Relaxed structures from a DFT study of B on Ga's site at the As core of the 30° Shockley partial in GaAs (F-43m)

They can include metastable forms and reference structures, such as a clean host or a free molecule. Learned potentials proposed many of the starting structures, and made any amorphous part.

The defect in the dipole's cell (As288BGa287), relaxed in r2SCAN:
576
Lattice="21.4436 -19.6645 0.9696 20.3312 19.6645 -0.8532 0 0 16.0337" pbc="T T T"
As 12.496 9.405 -0.36
Ga 28.785 10.289 -0.291
As 17.194 6.124 -0.184
As 24.171 6.141 -0.153
Ga 19.516 6.938 -0.152
Ga 26.481 6.97 -0.207
As 19.493 9.392 -0.164
As 26.475 9.435 -0.212
Ga 14.832 10.215 -0.233
Ga 21.812 10.206 -0.158
As 14.86 12.677 -0.206
Ga 24.136 13.473 -0.151
As 21.92 2.859 -0.072
Ga 17.253 3.67 -0.118
Ga 24.227 3.684 -0.099
As 21.822 12.661 -0.123
Ga 17.194 13.489 -0.133
As 24.141 15.928 -0.076
Ga 22.028 0.404 0.045
As 17.254 15.945 -0.046
Ga 19.585 16.779 -0.02
As 12.952 -0.513 0.145
Ga 15.196 0.384 0.054
Ga 26.859 -2.859 0.236
Ga 12.94 -2.994 0.291
As 29.294 -6.938 0.401
As 31.643 -3.585 0.394
B 10.722 -6.244 0.484
Ga 31.623 -6.068 0.495
As 10.733 -4.13 0.477
As 8.666 -6.917 0.575
Ga 6.103 -2.909 0.721
Ga 34 -2.805 0.861
As 6.147 -0.437 0.86
Ga 3.909 0.441 0.967
As 41.225 -0.422 1.099
Ga 38.935 0.414 1.16
As 4.224 2.882 1.203
As 34.162 -0.362 1.279
Ga 6.591 3.668 1.266
As 6.64 6.131 1.369
Ga 34.486 3.754 1.506
As 34.522 6.198 1.536
Ga 8.983 6.925 1.557
Ga 11.33 10.253 1.617
As 11.426 2.79 1.683
As 32.189 2.997 1.674
As 13.689 6.123 1.721
Ga 29.908 6.996 1.669
As 29.891 9.435 1.692
As 9.606 -0.693 1.762
Ga 13.74 3.664 1.798
Ga 27.679 3.681 1.847
As 27.623 6.138 1.788
Ga 16.018 6.942 1.805
Ga 23 6.941 1.85
As 16.004 9.4 1.784
As 22.976 9.394 1.838
Ga 18.33 10.213 1.837
Ga 25.287 10.209 1.796
As 25.327 12.658 1.809
As 18.433 2.857 1.91
As 25.383 2.857 1.909
Ga 20.747 3.673 1.919
As 20.686 6.126 1.86
As 18.349 12.67 1.873
Ga 20.671 13.487 1.891
As 23.218 -0.42 2.047
As 30.042 -0.408 1.954
Ga 25.519 0.403 2.008
As 20.713 15.943 1.976
Ga 23.029 16.773 1.956
As 16.275 -0.417 2.115
Ga 11.767 0.374 2.073
Ga 18.573 0.408 2.069
As 18.729 -16.786 2.209
Ga 21.041 -15.956 2.175
As 21.04 -3.685 2.19
Ga 16.402 -2.867 2.214
Ga 23.353 -2.871 2.191
As 21.104 -13.501 2.252
Ga 16.495 -12.665 2.312
Ga 23.425 -12.685 2.261
As 16.497 -10.215 2.336
As 23.447 -10.228 2.29
Ga 18.805 -9.404 2.29
Ga 25.773 -9.417 2.333
As 18.778 -6.952 2.274
As 25.764 -6.959 2.307
As 11.727 -6.907 2.254
Ga 14.085 -6.155 2.308
Ga 21.093 -6.138 2.258
As 14.11 -3.705 2.308
As 28.051 -3.68 2.284
Ga 30.372 -2.821 2.32
Ga 11.845 -9.375 2.415
Ga 28.091 -6.136 2.378
Ga 9.569 -3.089 2.387
Ga 32.169 0.657 2.375
As 30.45 -10.262 2.484
As 32.795 -6.935 2.535
Ga 7.321 -6.201 2.568
As 7.251 -3.763 2.671
Ga 7.515 0.378 2.745
Ga 35.138 -6.149 2.756
As 35.191 -3.69 2.843
Ga 37.548 -2.887 2.937
As 2.835 -0.426 2.974
Ga 0.551 0.421 3.035
As 37.789 -0.432 3.147
Ga 35.506 0.372 3.244
As 7.807 2.802 3.257
As 35.614 2.863 3.461
Ga 33.364 7.03 3.543
Ga 10.173 3.578 3.608
As 10.166 6.065 3.593
As 12.497 9.404 3.649
Ga 31.083 3.852 3.688
As 31.048 6.268 3.677
Ga 12.495 6.928 3.699
Ga 28.738 10.223 3.716
As 14.928 2.853 3.846
As 28.841 2.864 3.839
As 17.194 6.126 3.825
Ga 26.466 6.948 3.799
As 19.498 9.396 3.842
As 26.435 9.399 3.794
Ga 14.83 10.22 3.776
Ga 21.818 10.212 3.846
As 14.852 12.684 3.805
Ga 24.169 13.486 3.837
As 21.917 2.853 3.933
Ga 17.255 3.672 3.894
Ga 24.22 3.67 3.907
As 24.161 6.124 3.853
Ga 19.517 6.94 3.857
As 21.845 12.669 3.874
Ga 17.185 13.49 3.88
As 24.187 15.944 3.927
Ga 22.059 0.401 4.042
Ga 28.912 0.382 3.978
As 17.236 15.947 3.974
Ga 19.564 16.776 3.994
As 19.763 -0.419 4.063
As 26.626 -0.422 4.056
Ga 15.057 0.409 4.09
As 22.185 -16.782 4.173
Ga 17.576 -15.959 4.231
Ga 24.515 -15.954 4.184
As 17.567 -3.689 4.215
As 24.528 -3.693 4.219
Ga 19.872 -2.871 4.184
As 12.734 -0.439 4.201
As 17.635 -13.5 4.299
As 24.583 -13.499 4.269
Ga 19.945 -12.681 4.264
Ga 26.918 -12.692 4.331
As 19.959 -10.224 4.293
Ga 15.333 -9.402 4.345
Ga 22.277 -9.411 4.29
As 15.27 -6.957 4.31
As 22.257 -6.956 4.272
Ga 17.589 -6.141 4.263
Ga 24.58 -6.147 4.295
Ga 12.938 -2.886 4.302
Ga 26.847 -2.867 4.252
As 13.02 -10.186 4.402
As 26.95 -10.228 4.351
As 29.297 -6.935 4.409
Ga 10.67 -6.144 4.41
As 31.66 -3.583 4.399
Ga 29.285 -9.409 4.46
Ga 31.63 -6.067 4.501
As 10.639 -3.67 4.499
As 8.391 -6.995 4.598
Ga 6.172 -2.906 4.724
As 6.419 -0.444 4.818
Ga 34.041 -2.842 4.854
Ga 4.093 0.414 4.936
Ga 32.255 0.654 4.86
As 41.153 -0.423 5.128
Ga 38.865 0.419 5.203
As 4.252 2.871 5.201
As 34.379 -0.426 5.275
Ga 6.603 3.666 5.256
As 6.65 6.13 5.363
Ga 34.503 3.774 5.478
As 34.519 6.221 5.532
As 32.226 2.98 5.637
Ga 8.989 6.926 5.557
Ga 11.331 10.255 5.625
As 11.388 2.784 5.716
As 13.68 6.114 5.734
Ga 29.901 7.007 5.708
As 29.889 9.443 5.712
Ga 13.726 3.651 5.816
Ga 27.669 3.682 5.827
As 27.616 6.138 5.797
Ga 16.013 6.937 5.813
As 16.003 9.396 5.789
As 22.964 9.387 5.848
Ga 18.332 10.21 5.843
Ga 25.274 10.195 5.811
As 25.266 12.645 5.846
As 30.242 -0.35 5.947
As 18.439 2.857 5.916
As 25.374 2.854 5.918
Ga 20.75 3.671 5.926
As 20.684 6.123 5.868
Ga 22.996 6.934 5.856
As 18.356 12.666 5.875
Ga 20.681 13.486 5.888
Ga 23.037 16.779 5.95
Ga 18.594 0.408 6.041
Ga 25.48 0.4 6.046
As 20.722 15.943 5.972
As 16.302 -0.42 6.062
As 23.19 -0.425 6.074
As 18.713 -16.782 6.222
Ga 21.03 -15.953 6.188
As 21.032 -3.688 6.204
Ga 16.407 -2.872 6.211
Ga 23.346 -2.876 6.203
As 21.097 -13.497 6.262
Ga 16.495 -12.657 6.316
Ga 23.418 -12.676 6.271
As 16.489 -10.207 6.343
As 23.445 -10.221 6.299
Ga 18.799 -9.399 6.299
Ga 25.774 -9.41 6.343
As 25.77 -6.95 6.316
As 18.757 -6.948 6.277
Ga 14.147 -6.162 6.342
Ga 21.077 -6.14 6.264
As 14.116 -3.709 6.287
As 28.073 -3.66 6.288
Ga 30.4 -2.784 6.318
Ga 11.627 0.384 6.273
Ga 11.872 -9.431 6.436
As 11.851 -6.993 6.401
Ga 28.101 -6.123 6.385
As 30.453 -10.261 6.489
As 32.793 -6.933 6.546
Ga 7.235 -6.216 6.629
Ga 9.524 -3.013 6.623
As 7.228 -3.777 6.716
Ga 35.135 -6.146 6.777
As 35.177 -3.686 6.878
As 2.874 -0.418 6.913
Ga 7.354 0.431 6.947
Ga 37.527 -2.872 6.958
Ga 0.583 0.421 6.991
As 37.703 -0.411 7.202
As 9.519 -0.619 7.255
Ga 35.407 0.459 7.333
As 7.761 2.85 7.288
As 35.591 2.923 7.479
Ga 10.151 3.603 7.632
As 10.158 6.082 7.606
Ga 33.365 7.008 7.568
Ga 31.083 3.731 7.674
As 31.067 6.184 7.676
Ga 12.492 6.935 7.709
As 12.499 9.408 7.657
Ga 28.724 10.221 7.728
As 28.812 2.884 7.838
As 17.198 6.134 7.833
Ga 26.457 6.934 7.81
As 26.428 9.386 7.806
Ga 14.835 10.217 7.783
As 14.866 12.678 7.811
Ga 28.998 0.44 7.912
As 21.913 2.85 7.945
As 14.95 2.854 7.853
Ga 17.263 3.683 7.899
Ga 24.218 3.668 7.918
As 24.151 6.121 7.864
Ga 19.519 6.942 7.865
As 19.493 9.396 7.853
Ga 21.811 10.207 7.858
As 21.814 12.661 7.893
Ga 17.201 13.49 7.884
Ga 24.122 13.476 7.865
As 24.141 15.93 7.94
As 26.697 -0.412 8.032
As 17.255 15.947 7.97
Ga 19.586 16.778 7.997
As 19.722 -0.417 8.082
Ga 15.216 0.415 8.071
Ga 22.024 0.397 8.062
As 22.193 -16.783 8.171
Ga 24.523 -15.956 8.181
Ga 17.574 -15.95 8.247
As 17.555 -3.685 8.229
As 24.536 -3.687 8.225
Ga 19.86 -2.868 8.195
As 12.971 -0.456 8.16
As 17.628 -13.491 8.311
As 24.587 -13.501 8.267
Ga 19.941 -12.676 8.275
Ga 26.923 -12.699 8.332
As 19.956 -10.22 8.301
Ga 22.275 -9.408 8.299
As 22.251 -6.953 8.279
Ga 17.603 -6.139 8.291
Ga 24.578 -6.142 8.301
Ga 12.989 -2.916 8.306
Ga 26.857 -2.86 8.253
As 13.018 -10.206 8.448
As 26.951 -10.234 8.356
Ga 15.329 -9.405 8.362
As 15.295 -6.955 8.355
As 29.294 -6.938 8.418
As 31.643 -3.584 8.411
Ga 29.285 -9.413 8.467
Ga 10.73 -6.303 8.489
Ga 31.624 -6.067 8.511
As 10.759 -3.895 8.494
As 8.396 -7.01 8.608
Ga 6.102 -2.902 8.736
Ga 34.001 -2.803 8.877
As 6.142 -0.428 8.876
Ga 3.904 0.441 8.983
As 41.226 -0.422 9.116
Ga 38.935 0.415 9.176
As 4.221 2.884 9.22
As 34.162 -0.36 9.294
Ga 6.582 3.685 9.283
As 6.638 6.142 9.386
Ga 34.482 3.769 9.528
As 34.511 6.217 9.566
Ga 8.984 6.928 9.575
Ga 11.331 10.254 9.634
As 11.43 2.808 9.702
As 32.188 2.999 9.691
As 13.692 6.131 9.739
Ga 29.906 6.997 9.687
As 29.891 9.436 9.71
As 9.586 -0.625 9.781
Ga 13.745 3.675 9.816
As 27.621 6.133 9.806
Ga 16.021 6.947 9.823
As 16.007 9.404 9.802
Ga 25.275 10.2 9.82
As 18.433 2.857 9.928
As 25.381 2.854 9.926
Ga 20.746 3.67 9.937
Ga 27.678 3.677 9.866
As 20.682 6.123 9.878
Ga 22.994 6.936 9.869
As 22.965 9.389 9.859
Ga 18.333 10.215 9.856
As 18.354 12.672 9.894
As 25.272 12.651 9.851
Ga 20.679 13.487 9.916
As 30.042 -0.407 9.971
Ga 25.518 0.4 10.025
As 20.714 15.943 9.994
Ga 23.029 16.772 9.975
As 16.277 -0.416 10.131
As 23.216 -0.422 10.065
Ga 11.767 0.395 10.093
Ga 18.575 0.408 10.087
As 18.728 -16.784 10.223
Ga 21.041 -15.955 10.191
As 21.037 -3.687 10.208
Ga 16.404 -2.868 10.235
Ga 23.351 -2.874 10.209
As 21.102 -13.5 10.266
Ga 16.488 -12.659 10.333
Ga 23.424 -12.684 10.277
As 23.445 -10.227 10.305
Ga 18.798 -9.401 10.311
Ga 25.772 -9.418 10.349
As 25.762 -6.96 10.321
As 18.76 -6.949 10.303
Ga 21.08 -6.14 10.279
As 14.113 -3.706 10.326
As 28.05 -3.68 10.3
Ga 30.372 -2.821 10.337
As 16.487 -10.209 10.359
Ga 14.142 -6.16 10.38
Ga 28.09 -6.136 10.393
Ga 9.557 -3.014 10.427
Ga 32.17 0.658 10.392
As 30.451 -10.26 10.501
Ga 11.871 -9.427 10.492
As 11.847 -6.987 10.552
As 32.797 -6.934 10.552
Ga 7.24 -6.203 10.626
As 7.253 -3.76 10.684
Ga 35.14 -6.148 10.772
Ga 7.498 0.411 10.762
As 35.192 -3.689 10.859
Ga 37.549 -2.887 10.954
As 2.837 -0.426 10.994
Ga 0.552 0.421 11.053
As 37.79 -0.432 11.163
Ga 35.507 0.372 11.259
As 7.798 2.824 11.275
As 35.614 2.863 11.474
Ga 10.171 3.581 11.629
As 10.166 6.068 11.613
Ga 33.363 7.031 11.597
Ga 31.084 3.851 11.706
As 31.047 6.267 11.696
Ga 12.494 6.929 11.718
As 12.497 9.405 11.667
Ga 28.737 10.222 11.734
As 17.193 6.126 11.844
Ga 26.466 6.947 11.815
As 26.434 9.398 11.813
Ga 14.83 10.221 11.794
As 14.852 12.684 11.823
As 14.928 2.852 11.864
As 28.841 2.864 11.858
Ga 17.254 3.672 11.912
Ga 24.219 3.67 11.925
As 24.16 6.124 11.871
Ga 19.517 6.94 11.876
As 19.499 9.396 11.862
Ga 21.818 10.212 11.87
As 21.847 12.669 11.91
Ga 17.186 13.49 11.899
Ga 24.171 13.486 11.891
As 24.186 15.945 11.947
Ga 28.913 0.382 11.996
As 21.917 2.852 11.951
As 17.237 15.946 11.991
Ga 19.565 16.776 12.012
As 19.763 -0.42 12.082
As 26.627 -0.422 12.074
Ga 15.056 0.408 12.104
Ga 22.059 0.401 12.06
As 22.184 -16.782 12.189
Ga 17.577 -15.959 12.247
Ga 24.514 -15.953 12.201
As 17.569 -3.691 12.237
As 24.528 -3.694 12.236
Ga 19.873 -2.872 12.203
As 12.733 -0.44 12.215
As 17.635 -13.5 12.315
As 24.583 -13.498 12.285
Ga 19.946 -12.681 12.28
As 19.96 -10.225 12.308
Ga 22.277 -9.411 12.306
As 22.258 -6.957 12.287
Ga 17.591 -6.142 12.315
Ga 24.581 -6.147 12.311
Ga 12.938 -2.888 12.319
Ga 26.847 -2.867 12.269
Ga 26.917 -12.69 12.351
As 26.95 -10.227 12.368
Ga 15.332 -9.4 12.377
As 15.271 -6.955 12.397
As 29.297 -6.935 12.424
As 31.66 -3.583 12.416
As 13.02 -10.185 12.494
Ga 29.285 -9.409 12.477
Ga 31.63 -6.066 12.517
As 10.637 -3.668 12.52
As 8.386 -6.996 12.615
Ga 10.667 -6.141 12.588
Ga 6.171 -2.904 12.733
As 6.421 -0.444 12.833
Ga 34.041 -2.843 12.87
Ga 32.255 0.652 12.876
Ga 4.095 0.414 12.957
As 41.155 -0.423 13.146
Ga 38.866 0.417 13.22
As 4.251 2.871 13.219
As 34.38 -0.428 13.29
Ga 6.603 3.665 13.281
As 6.649 6.129 13.385
Ga 34.508 3.759 13.499
As 34.531 6.201 13.56
Ga 8.988 6.926 13.576
Ga 11.329 10.255 13.642
As 11.384 2.767 13.735
As 32.227 2.977 13.654
Ga 29.902 7.004 13.726
As 29.889 9.44 13.729
Ga 13.72 3.64 13.835
Ga 27.67 3.685 13.845
As 13.677 6.106 13.752
As 27.618 6.142 13.815
Ga 16.01 6.933 13.831
As 16.001 9.393 13.808
Ga 25.285 10.202 13.834
As 18.438 2.856 13.934
As 25.375 2.857 13.936
Ga 20.751 3.672 13.945
As 20.687 6.125 13.886
Ga 23.001 6.939 13.876
As 22.974 9.391 13.869
Ga 18.329 10.208 13.862
As 25.32 12.649 13.888
As 18.352 12.665 13.896
Ga 20.675 13.486 13.914
As 30.243 -0.351 13.964
As 20.722 15.943 13.991
Ga 23.038 16.78 13.969
As 16.299 -0.425 14.078
As 23.192 -0.423 14.092
Ga 18.591 0.407 14.059
Ga 25.482 0.402 14.064
As 18.715 -16.783 14.237
Ga 21.032 -15.954 14.204
As 21.036 -3.687 14.222
Ga 16.405 -2.876 14.23
Ga 23.348 -2.874 14.221
As 21.099 -13.499 14.278
Ga 16.501 -12.662 14.336
Ga 23.42 -12.677 14.288
As 23.448 -10.221 14.314
Ga 18.806 -9.404 14.32
As 18.779 -6.952 14.305
As 25.772 -6.95 14.331
Ga 21.092 -6.14 14.285
As 14.112 -3.713 14.305
As 28.074 -3.66 14.305
Ga 30.401 -2.784 14.335
Ga 11.624 0.36 14.293
As 16.498 -10.213 14.365
Ga 25.776 -9.41 14.361
Ga 14.079 -6.16 14.419
Ga 28.103 -6.123 14.401
As 30.452 -10.261 14.507
Ga 11.843 -9.371 14.515
As 32.791 -6.933 14.563
As 11.722 -6.908 14.704
Ga 7.309 -6.214 14.681
As 7.218 -3.779 14.728
Ga 9.533 -3.087 14.663
Ga 35.133 -6.146 14.793
As 35.176 -3.686 14.895
As 2.875 -0.418 14.932
Ga 37.527 -2.875 14.975
Ga 0.584 0.421 15.009
Ga 7.374 0.398 14.965
As 37.706 -0.414 15.219
As 9.535 -0.685 15.277
As 7.77 2.826 15.304
Ga 35.41 0.45 15.35
As 35.597 2.909 15.496
Ga 10.151 3.596 15.649
As 10.156 6.076 15.623
Ga 33.369 6.995 15.583
Ga 31.085 3.729 15.691
As 31.069 6.181 15.693
Ga 12.49 6.931 15.725
Ga 28.999 0.44 15.929
As 14.938 2.83 15.87
As 28.813 2.885 15.855
As 26.699 -0.411 16.049
As 19.725 -0.413 16.099
As 22.193 -16.783 16.189
Ga 24.523 -15.957 16.199
As 17.559 -3.684 16.246
As 24.539 -3.686 16.243
Ga 19.864 -2.865 16.212
Ga 17.577 -15.955 16.264
As 17.636 -13.498 16.327
As 24.587 -13.502 16.285
Ga 19.947 -12.68 16.292
As 19.965 -10.224 16.318
Ga 22.281 -9.409 16.317
As 22.265 -6.954 16.296
Ga 17.615 -6.137 16.306
Ga 24.587 -6.141 16.319
Ga 26.924 -12.702 16.353
As 26.951 -10.236 16.375
Ga 15.333 -9.408 16.378
As 15.308 -6.957 16.371
As 13.027 -10.22 16.464
Ga 29.284 -9.413 16.484
